DFT results

Task: estimate the DD-r²SCAN result for nickel substituting for indium in c-In2O3 (in its lowest form at each charge) (remark: not checked against measurements).
Answer: lowest principal value of the elastic dipole (positive if it expands the crystal) (charge +1, Fermi level at the valence band top) -16.0 eV, middle principal value of the elastic dipole (positive if it expands the crystal) (charge +1, Fermi level at the valence band top) -16.0 eV and highest principal value of the elastic dipole (positive if it expands the crystal) (charge +1, Fermi level at the valence band top) -11.8 eV

Task: estimate the DFT-r2SCAN result for the complex formed by nitrogen substituting for oxygen and a missing yttrium atom in bixbyite Y2O3 (in its lowest form at each charge) (remark: the supercell may bias an open shell's anisotropy; not checked against measurements).
Answer: lowest principal value of the elastic dipole (positive if it expands the crystal) (charge 0) -4.1 eV, middle principal value of the elastic dipole (positive if it expands the crystal) (charge 0) 7.0 eV and highest principal value of the elastic dipole (positive if it expands the crystal) (charge 0) 8.4 eV

Task: estimate the DFT-r2SCAN result for the complex formed by titanium substituting for hafnium and fluorine at an interstitial site in m-HfO2 (in its lowest form at each charge) (remark: not checked against measurements).
Answer: lowest principal value of the elastic dipole (positive if it expands the crystal) (charge -1, Fermi level at the valence band top) -5.7 eV, middle principal value of the elastic dipole (positive if it expands the crystal) (charge -1, Fermi level at the valence band top) -2.6 eV and highest principal value of the elastic dipole (positive if it expands the crystal) (charge -1, Fermi level at the valence band top) 1.2 eV

Q: What does DFT-r2SCAN give for magnesium substituting for silicon in beta-Si3N4 (in its lowest form at each charge) (remark: the supercell may bias an open shell's anisotropy; not checked against measurements)?
A: The lowest principal value of the elastic dipole (positive if it expands the crystal) (charge -1, Fermi level at the valence band top) is 12.4 eV, the middle principal value of the elastic dipole (positive if it expands the crystal) (charge -1, Fermi level at the valence band top) is 15.0 eV and the highest principal value of the elastic dipole (positive if it expands the crystal) (charge -1, Fermi level at the valence band top) is 19.7 eV.

Q: What does RPBE give for fluorine at an interstitial site in hcp Co (P6_3/mmc, no. 194) (in the lowest form on its migration path) (remark: a rival form or path lies close; this method missed its lab check)?
A: The lowest principal value of the elastic dipole (positive if it expands the crystal) is 19.1 eV, the middle principal value of the elastic dipole (positive if it expands the crystal) is 19.1 eV and the highest principal value of the elastic dipole (positive if it expands the crystal) is 23.2 eV.

Task: estimate the DFT-r2SCAN result for Sb on N's site in wurtzite GaN (P63mc) (in its lowest form at each charge) (remark: not checked against measurements).
Answer: lowest principal value of the elastic dipole (positive if it expands the crystal) (charge +1, Fermi level at the valence band top) 25.3 eV, middle principal value of the elastic dipole (positive if it expands the crystal) (charge +1, Fermi level at the valence band top) 30.8 eV and highest principal value of the elastic dipole (positive if it expands the crystal) (charge +1, Fermi level at the valence band top) 32.0 eV

Task: estimate the DFT-r2SCAN result for the complex formed by magnesium substituting for zirconium and a missing oxygen atom in monoclinic ZrO2 (in its lowest form at each charge) (remark: the supercell may bias an open shell's anisotropy; not checked against measurements).
Answer: lowest principal value of the elastic dipole (positive if it expands the crystal) (charge -1, Fermi level at the valence band top) -5.8 eV, middle principal value of the elastic dipole (positive if it expands the crystal) (charge -1, Fermi level at the valence band top) -3.0 eV and highest principal value of the elastic dipole (positive if it expands the crystal) (charge -1, Fermi level at the valence band top) 3.3 eV

Q: What does DFT-HSE06 give for the complex formed by lithium substituting for zinc and a missing oxygen atom in wurtzite ZnO (P6_3mc, no. 186) (in its lowest form at each charge) (remark: not checked against measurements)?
A: The lowest principal value of the elastic dipole (positive if it expands the crystal) (charge +1, Fermi level at the valence band top) is 5.7 eV, the middle principal value of the elastic dipole (positive if it expands the crystal) (charge +1, Fermi level at the valence band top) is 7.8 eV and the highest principal value of the elastic dipole (positive if it expands the crystal) (charge +1, Fermi level at the valence band top) is 8.7 eV.

Q: What does DFT-HSE06 give for the complex formed by lithium substituting for magnesium and a missing oxygen atom in periclase (MgO) (in its lowest form at each charge) (remark: not checked against measurements)?
A: The lowest principal value of the elastic dipole (positive if it expands the crystal) (charge -1, Fermi level at the valence band top) is 2.4 eV, the middle principal value of the elastic dipole (positive if it expands the crystal) (charge -1, Fermi level at the valence band top) is 2.6 eV and the highest principal value of the elastic dipole (positive if it expands the crystal) (charge -1, Fermi level at the valence band top) is 2.6 eV.

Q: What does DD-r²SCAN give for a missing indium atom in zinc blende InP (F-43m, no. 216) (in its lowest form at each charge)?
A: The lowest principal value of the elastic dipole (positive if it expands the crystal) (charge -2, Fermi level at the valence band top) is -9.9 eV, the middle principal value of the elastic dipole (positive if it expands the crystal) (charge -2, Fermi level at the valence band top) is -5.7 eV and the highest principal value of the elastic dipole (positive if it expands the crystal) (charge -2, Fermi level at the valence band top) is -5.7 eV.

Task: estimate the DFT-HSE06 result for the complex formed by boron substituting for aluminum and lithium substituting for aluminum in 2H-AlN (in its lowest form at each charge) (remark: not checked against measurements).
Answer: lowest principal value of the elastic dipole (positive if it expands the crystal) (charge 0) -10.5 eV, middle principal value of the elastic dipole (positive if it expands the crystal) (charge 0) -7.8 eV and highest principal value of the elastic dipole (positive if it expands the crystal) (charge 0) -4.7 eV

Q: What does DFT-r2SCAN give for oxygen at an interstitial site in diamond cubic Si (in the lowest form on its migration path) (remark: a doubtful electronic state; this method missed its lab check)?
A: The lowest principal value of the elastic dipole (positive if it expands the crystal) (charge 0) is 2.4 eV, the middle principal value of the elastic dipole (positive if it expands the crystal) (charge 0) is 2.4 eV and the highest principal value of the elastic dipole (positive if it expands the crystal) (charge 0) is 17.7 eV.

Task: estimate the DFT-r2SCAN result for osmium substituting for silicon in quartz (SiO2) (P3_221, no. 154) (in its lowest form at each charge) (remark: the spin is unsure; not checked against measurements).
Answer: lowest principal value of the elastic dipole (positive if it expands the crystal) (charge 0) -1.6 eV, middle principal value of the elastic dipole (positive if it expands the crystal) (charge 0) 3.4 eV and highest principal value of the elastic dipole (positive if it expands the crystal) (charge 0) 5.8 eV

Q: What does DFT-r2SCAN give for Mg on Ga's site in beta-Ga2O3 (C2/m) (in its lowest form at each charge) (remark: not checked against measurements)?
A: The lowest principal value of the elastic dipole (positive if it expands the crystal) (charge -1, Fermi level at the valence band top) is 3.1 eV, the middle principal value of the elastic dipole (positive if it expands the crystal) (charge -1, Fermi level at the valence band top) is 3.7 eV and the highest principal value of the elastic dipole (positive if it expands the crystal) (charge -1, Fermi level at the valence band top) is 3.8 eV.

Task: estimate the DD-r²SCAN result for the complex formed by fluorine at an interstitial site and oxygen at an interstitial site in zinc blende SiGe (an ordered alloy, in its lowest form at each charge) (remark: not checked against measurements).
Answer: lowest principal value of the elastic dipole (positive if it expands the crystal) (charge -1, Fermi level at the valence band top) 2.5 eV, middle principal value of the elastic dipole (positive if it expands the crystal) (charge -1, Fermi level at the valence band top) 4.8 eV and highest principal value of the elastic dipole (positive if it expands the crystal) (charge -1, Fermi level at the valence band top) 17.8 eV

Q: What does DFT-PBEsol give for gallium substituting for cobalt in B20 CoSi (P2_13, no. 198) (remark: not checked against measurements)?
A: The lowest principal value of the elastic dipole (positive if it expands the crystal) is 9.8 eV, the middle principal value of the elastic dipole (positive if it expands the crystal) is 9.8 eV and the highest principal value of the elastic dipole (positive if it expands the crystal) is 13.4 eV.

Q: What does DFT-PBEsol give for lithium at an interstitial site in 4H-SiC (P6_3mc, no. 186) (in the lowest form on its migration path) (remark: a rival form or path lies close; not checked against measurements)?
A: The lowest principal value of the elastic dipole (positive if it expands the crystal) (charge +1, Fermi level at the valence band top) is 3.6 eV, the middle principal value of the elastic dipole (positive if it expands the crystal) (charge +1, Fermi level at the valence band top) is 8.4 eV and the highest principal value of the elastic dipole (positive if it expands the crystal) (charge +1, Fermi level at the valence band top) is 8.4 eV.

Q: What does DD-r²SCAN give for B on C's site next to N on C's site in C (Fd-3m) (in its lowest form at each charge)?
A: The lowest principal value of the elastic dipole (positive if it expands the crystal) (charge -1, Fermi level at the valence band top) is 1.5 eV, the middle principal value of the elastic dipole (positive if it expands the crystal) (charge -1, Fermi level at the valence band top) is 1.6 eV and the highest principal value of the elastic dipole (positive if it expands the crystal) (charge -1, Fermi level at the valence band top) is 24.8 eV.

Q: What does DFT-r2SCAN give for Sn on Ni's site in MnP-type NiSi (Pnma) (remark: not checked against measurements)?
A: The lowest principal value of the elastic dipole (positive if it expands the crystal) is 14.7 eV, the middle principal value of the elastic dipole (positive if it expands the crystal) is 20.8 eV and the highest principal value of the elastic dipole (positive if it expands the crystal) is 23.1 eV.

Task: estimate the RPBE result for the complex formed by a titanium substitutional and a lattice vacancy in bcc Mo (in the lowest form on its migration path) (remark: a rival form or path lies close; the same calculation in PBEsol missed its lab check).
Answer: lowest principal value of the elastic dipole (positive if it expands the crystal) -8.9 eV, middle principal value of the elastic dipole (positive if it expands the crystal) -8.6 eV and highest principal value of the elastic dipole (positive if it expands the crystal) -8.5 eV

Task: estimate the DFT-HSE06 result for a missing titanium atom in anatase TiO2 (I4_1/amd, no. 141) (in its lowest form at each charge) (remark: a doubtful state; the supercell may bias an open shell's anisotropy; not checked against measurements).
Answer: lowest principal value of the elastic dipole (positive if it expands the crystal) (charge 0) 8.0 eV, middle principal value of the elastic dipole (positive if it expands the crystal) (charge 0) 10.4 eV and highest principal value of the elastic dipole (positive if it expands the crystal) (charge 0) 11.9 eV

Q: What does HSEsol give for a missing silicon atom in zircon-type ZrSiO4 (in its lowest form at each charge) (remark: not checked against measurements)?
A: The lowest principal value of the elastic dipole (positive if it expands the crystal) (charge -4, Fermi level at the valence band top) is 17.9 eV, the middle principal value of the elastic dipole (positive if it expands the crystal) (charge -4, Fermi level at the valence band top) is 17.9 eV and the highest principal value of the elastic dipole (positive if it expands the crystal) (charge -4, Fermi level at the valence band top) is 29.0 eV.

Q: What does DD-r²SCAN give for manganese substituting for tin in rutile SnO2 (P4_2/mnm, no. 136) (in its lowest form at each charge) (remark: the supercell may bias an open shell's anisotropy; not checked against measurements)?
A: The lowest principal value of the elastic dipole (positive if it expands the crystal) (charge 0) is -15.2 eV, the middle principal value of the elastic dipole (positive if it expands the crystal) (charge 0) is -12.3 eV and the highest principal value of the elastic dipole (positive if it expands the crystal) (charge 0) is -10.3 eV.

Task: estimate the DFT-PBEsol result for zinc substituting for titanium in C54 TiSi2 (Fddd, no. 70) (remark: not checked against measurements).
Answer: lowest principal value of the elastic dipole (positive if it expands the crystal) -1.6 eV, middle principal value of the elastic dipole (positive if it expands the crystal) 2.1 eV and highest principal value of the elastic dipole (positive if it expands the crystal) 4.7 eV

Task: estimate the DFT-r2SCAN result for molybdenum substituting for germanium in rutile GeO2 (P4_2/mnm, no. 136) (in its lowest form at each charge) (remark: not checked against measurements).
Answer: lowest principal value of the elastic dipole (positive if it expands the crystal) (charge +2, Fermi level at the valence band top) 5.1 eV, middle principal value of the elastic dipole (positive if it expands the crystal) (charge +2, Fermi level at the valence band top) 11.6 eV and highest principal value of the elastic dipole (positive if it expands the crystal) (charge +2, Fermi level at the valence band top) 15.1 eV

Q: What does DD-r²SCAN give for B on N's site in BN (F-43m) (in its lowest form at each charge) (remark: the spin is unsure; not checked against measurements)?
A: The lowest principal value of the elastic dipole (positive if it expands the crystal) (charge 0) is 8.7 eV, the middle principal value of the elastic dipole (positive if it expands the crystal) (charge 0) is 9.8 eV and the highest principal value of the elastic dipole (positive if it expands the crystal) (charge 0) is 16.6 eV.

Task: estimate the DFT-HSE06 result for the complex formed by oxygen substituting for sulfur and a missing sulfur atom in zinc blende ZnS (F-43m, no. 216) (in the lowest form on its migration path) (remark: not checked against measurements).
Answer: lowest principal value of the elastic dipole (positive if it expands the crystal) (charge +2, Fermi level at the valence band top) -0.5 eV, middle principal value of the elastic dipole (positive if it expands the crystal) (charge +2, Fermi level at the valence band top) -0.1 eV and highest principal value of the elastic dipole (positive if it expands the crystal) (charge +2, Fermi level at the valence band top) 2.9 eV

Task: estimate the DFT-HSE06 result for the complex formed by hydrogen at an interstitial site and hydrogen at an interstitial site in wurtzite BeO (in its lowest form at each charge) (remark: the pair may not be bound; not checked against measurements).
Answer: lowest principal value of the elastic dipole (positive if it expands the crystal) (charge +2, Fermi level at the valence band top) 6.0 eV, middle principal value of the elastic dipole (positive if it expands the crystal) (charge +2, Fermi level at the valence band top) 8.0 eV and highest principal value of the elastic dipole (positive if it expands the crystal) (charge +2, Fermi level at the valence band top) 23.8 eV

Q: What does DD-r²SCAN give for the complex formed by a missing zirconium atom and hydrogen at an interstitial site in HfZrO4 (Pc, no. 7) (an ordered alloy, in its lowest form at each charge) (remark: not checked against measurements)?
A: The lowest principal value of the elastic dipole (positive if it expands the crystal) (charge -1, Fermi level at the valence band top) is -2.8 eV, the middle principal value of the elastic dipole (positive if it expands the crystal) (charge -1, Fermi level at the valence band top) is 7.4 eV and the highest principal value of the elastic dipole (positive if it expands the crystal) (charge -1, Fermi level at the valence band top) is 15.5 eV.

Q: What does DD-r²SCAN give for interstitial As in Si2N2O (Cmc21) (in the lowest form on its migration path) (remark: a rival form or path lies close; not checked against measurements)?
A: The lowest principal value of the elastic dipole (positive if it expands the crystal) (charge -1, Fermi level at the valence band top) is 2.9 eV, the middle principal value of the elastic dipole (positive if it expands the crystal) (charge -1, Fermi level at the valence band top) is 5.9 eV and the highest principal value of the elastic dipole (positive if it expands the crystal) (charge -1, Fermi level at the valence band top) is 29.3 eV.

Task: estimate the DFT-r2SCAN result for fluorine at an interstitial site in sapphire (Al2O3) (in the lowest form on its migration path) (remark: a rival form or path lies close; not checked against measurements).
Answer: lowest principal value of the elastic dipole (positive if it expands the crystal) (charge +1, Fermi level at the valence band top) 14.0 eV, middle principal value of the elastic dipole (positive if it expands the crystal) (charge +1, Fermi level at the valence band top) 21.0 eV and highest principal value of the elastic dipole (positive if it expands the crystal) (charge +1, Fermi level at the valence band top) 23.4 eV

Task: estimate the DFT-PBEsol result for Au on Al's site in L12 Al3Sc (Pm-3m) (remark: not checked against measurements).
Answer: lowest principal value of the elastic dipole (positive if it expands the crystal) -1.4 eV, middle principal value of the elastic dipole (positive if it expands the crystal) 1.1 eV and highest principal value of the elastic dipole (positive if it expands the crystal) 1.1 eV